Simulation summary

Task: estimate the DFT (r2SCAN) result for the (10-10) surface of TiP-type HfAs in P63/mmc.
Answer: work function 4.08 eV